{"formula": "Ba24MnSi7O40", "sg": "I-4m2, tetragonal", "xc": "r2SCAN0", "calculated energy gap [eV]": 4.14}
{"formula": "Sc3Al intermetallic", "sg": "P63/mmc, hexagonal", "xc": "DFT-r2SCAN", "shear modulus μ [GPa]": 45, "Young's modulus (Y) [GPa]": 111}
{"formula": "ScZr6N8 (scandium zirconium nitride)", "sg": "Fm-3m, cubic", "case": "(100) surface plane", "xc": "PET-MAD, on structures that it relaxed and DFT didn't", "remark": "on the ScZr2N4 side of (100), O next to Zr, H to N", "MLIP energy of adjacent coadsorbed H2O fragments (MLIP-relaxed structures) [eV]": -2.33}
{"formula": "Ca5ZnO6 (calcium zinc oxide)", "sg": "C2/m, monoclinic", "xc": "r2SCAN+rVV10", "ρ_calc [g/cm3]": 3.87, "energy relative to competing phases [meV atom⁻¹]": 54, "cohesive energy (E_coh) [eV per atom]": 5.44}
{"formula": "rhombohedral Al4C3", "xc": "DFT-HSE06", "electron complexity factor (HSE06)": 3.9, "minimum eigenvalue of the electron effective mass tensor at the HSE06 level [mₑ]": 0.28, "HSE06 electron effective mass along the heaviest direction [mₑ]": 0.97, "minimum vertical separation between the two lowest conduction bands near the CBM (HSE06) [eV]": 1.49, "assured Fermi surface complexity factor for electrons from HSE06": 3.9, "assured HSE06 electron DOS effective mass [mₑ]": 0.92}
{"formula": "L12 TiIr3", "xc": "DFT-r2SCAN", "ρ_calc [g/cm3]": 18.17, "energy relative to competing phases [meV atom⁻¹]": -106, "cohesive energy (E_coh) [eV per atom]": 7.27, "density of states at the Fermi energy [per eV per atom]": 0.67}
{"formula": "ZnMn2Se4", "sg": "Fd-3m", "xc": "r2SCANh", "calculated energy gap [eV]": 0.00}
{"formula": "HoY3Fe4Ge8O28", "sg": "P1, triclinic", "xc": "r2SCAN+U", "remark": "4f moments left out", "magnetic moment per atom [μ_B/atom]": 0.00}
{"formula": "Sr3Fe2O5 (strontium iron oxide)", "sg": "Immm, orthorhombic", "case": "(001) surface plane", "xc": "r2SCAN+U", "VBM depth below vacuum [eV]": 2.77}
{"formula": "Ta3TeI3Br4", "sg": "P3m1, trigonal", "xc": "rev-vdW-DF2", "magnetic moment per atom [μ_B/atom]": 0.00}
{"formula": "Mg2In5 intermetallic", "sg": "C2/c, monoclinic", "case": "(51-1) surface plane", "xc": "DFT-r2SCAN", "electron work function [eV]": 3.85}
{"formula": "Ba3Fe2WO9 (barium iron tungsten oxide)", "sg": "P63mc, hexagonal", "xc": "DFT-r2SCAN", "shear modulus μ [GPa]": 58, "Young's modulus (Y) [GPa]": 152}